Q: What does PBE+D3(BJ) give for an As-for-S substitution (next to 3 Ti) in ZrTiS₂Se₂ (P3m1) (1 out of 8) (remark: doubtful)?
A: The energy of substitution is 2.00 eV.

Task: estimate the DFT-PBE result for an Al-for-Pt substitution in PtHg₂GaPb₂ (R3̄m) (1 out of 4).
Answer: energy of substitution 0.97 eV